DFT results

## GaAl₅P₆ (space group Cm, monoclinic)
r²SCAN results
calculated largest gap near EF: 2.176 eV
calculated HOMO-LUMO energy gap ΔEHL: 2.176 eV

## MoSeTe (space group R3m), sheet, 3 layers
PBE+D3(BJ) results
remark: doubtful
electron affinity χ: 5.34 eV

## Ga2Te5 (space group I4/m), (100) surface, 11.8 Å film
PBE results
electron affinity χ: 4.29 eV

## ordered Ba₀.₅Sr₀.₂₅Ca₀.₂₅ZrO₃ (space group I4/mmm, tetragonal)
PBEsol results
remark: doubtful: it includes the strain energy of another functional's geometry
formation energy per atom: -3.44 eV per atom

## ZrTiInN (space group P-6m2)
PBE results
near-Fermi-level density of states (DOS, window half-width ≈ 0.4 eV): 0.512 states/eV per atom

## In₂GaN₂As (space group P3m1, trigonal), (112̄0)-oriented surface, film thickness 5.4 Å
PET-MAD-S 1.6 (machine-learned potential) results
surface energy σ: 0.58 J/m²

## L12 NbCo₃, (111)-oriented surface, film thickness 4.1 Å
PBEsol results
surface energy σ: 2.89 J/m²

## Ni₂CuSn (space group Amm2, orthorhombic), Ga_{Sn} (site 1 of 2), substituted fraction x = 1/8
r²SCAN results
remark: doubtful: it includes the strain energy of another functional's geometry
ΔE_sub: -0.48 eV

## SnSb₂Te₄ (space group R3̄m, rhombohedral), 2D form, 2-layer slab
LDA results
VBM depth below vacuum: 4.78 eV

## NbMoWReS₈ (space group Pmm2, orthorhombic)
LDA results
near-Fermi-level density of states (DOS, window half-width ≈ 0.4 eV): 0.382 states/eV per atom

## L12 Ni₃Fe, (111)-oriented surface, film thickness 8.2 Å
WC results
work function: 4.98 eV

## magnesium titanate, (0001)-oriented film, approximately 9 Å thick
HSE03 results
calculated minimum direct band gap: 5.053 eV

## CaBe2As2 (space group P-3m1)
LDA results
volume per atom: 16.8 Å^3/atom

## ordered Ge₀.₅Si₀.₅O₂ (space group Cmmm, orthorhombic), (010)-oriented surface, film thickness 12.2 Å
PBEsol results
VBM depth below vacuum: 7.81 eV

## ordered Sn₀.₅Ge₀.₅N (space group Ima2, orthorhombic), (010)-oriented surface, film thickness 7.8 Å
RPBE results
VBM depth below vacuum: 4.41 eV

## MgSn₃O₄ (space group I4mm, tetragonal)
rev-vdW-DF2 results
formation energy per atom: -1.69 eV per atom

## Ti₂Mo₂CN (space group Imm2, orthorhombic), (100)-oriented surface, film thickness 4.2 Å
r²SCAN results
remark: doubtful: it includes the strain energy of another functional's geometry
surface energy σ: 2.08 J/m²

## Ru2CoNi (space group Pmmm)
MACE-MPA-0 (machine-learned potential) results
formation energy per atom: 0.18 eV per atom

## ordered Hf₀.₅Zr₀.₅O₂ (space group P2₁, monoclinic), (001)-oriented surface, film thickness 15.8 Å
PBE results
surface energy σ: 1.99 J/m²

## In₃P₂Sb (space group I4̄m2, tetragonal)
r²SCAN results
calculated band gap Eg: 0.35 eV

## InAl₂As₃ (space group P3m1, trigonal), (112̄0)-oriented surface, film thickness 4.1 Å
GLLB-SC results
calculated band gap Eg: 3.15 eV

## antimony(III) telluride (space group R3̄m, rhombohedral), 2D form, 3-layer slab
LDA results
electron affinity χ: 4.62 eV

## Ba2ScTaS6 (space group R-3), (11-20) surface, 7.1 Å film
PBE results
surface energy σ: 0.36 J/m²

## ordered Zr₀.₅Ti₀.₅Si (space group Pmn2₁, orthorhombic), (010)-oriented surface, film thickness 20.3 Å
PBEsol results
work function: 2.14 eV

## PbSnS₂ (space group P2₁/m, monoclinic)
rev-vdW-DF2 results
remark: doubtful: the cells may differ in a second way, such as a distortion that only some of them made, so their differences needn't come from the stated change
electron effective mass m*: 0.20 m₀

## ordered Sb₂S₁.₅Te₁.₅, Sb_{S}⁰ (6-fold site) in a sheet, 20-atom supercell
PBE+D3(BJ) results
work function: 5.15 eV

## rhombohedral BiAlO₃, (112̄0)-oriented surface, film thickness 8.1 Å
PBE results
calculated band gap Eg: 2.87 eV

## CaGaN (space group P4/nmm, tetragonal)
PBE results
unit-cell parameter a: 3.591 angstrom
lattice parameter c: 7.549 angstrom
experiment: a = 3.57, c = 7.558 Å (Z phase, filled θ-CuTi type)

## titanium diantimonide (space group I4/mcm, tetragonal), Zr_{Ti}, substituted fraction x = 1/8
r²SCAN results
near-Fermi-level density of states (DOS, window half-width ≈ 0.4 eV): 0.364 states/eV per atom

## Ge2As2O (space group Cmc21)
PBEsol results
electron effective mass m*: 0.27 m₀

## CoNiSi₄ (space group C2/m, monoclinic), (001)-oriented surface, film thickness 19.3 Å
LDA results
remark: doubtful: it includes the strain energy of another functional's geometry
surface energy σ: 2.18 J/m²

## Mg₃Zn₃Se₅O (space group R3, rhombohedral), v_{Zn}⁰ (site 1 of 3), 24-atom supercell, elemental reference states
PBEsol results
formation energy E_f: 3.38 eV